{"formula": "SnNS", "sg": "P21/c", "xc": "r²SCAN+rVV10", "volume [Å^3/atom]": 25.0}
{"formula": "Ti₂Ta₂Co", "sg": "I4/mmm", "xc": "r²SCAN", "volume [Å^3/atom]": 16.0}
{"formula": "U₃Ta₂NbC₆", "sg": "C2/m", "xc": "r²SCAN", "volume [Å^3/atom]": 13.0}
{"formula": "Li2PbThSe4", "sg": "P2/m", "xc": "r²SCAN+rVV10", "volume [Å^3/atom]": 25.1}
{"formula": "Fe₂HfSi", "sg": "Cmcm", "xc": "r²SCAN", "volume [Å^3/atom]": 14.1}
{"formula": "Ca₂PtAu₂", "sg": "C2/m", "xc": "r²SCAN", "volume [Å^3/atom]": 22.9}
{"formula": "Sr₂LaPaS₆", "sg": "R3", "xc": "r²SCAN+rVV10", "volume [Å^3/atom]": 28.5}
{"formula": "NaTiSnCl6", "sg": "C2/c", "xc": "r²SCAN+U+rVV10", "volume [Å^3/atom]": 25.4}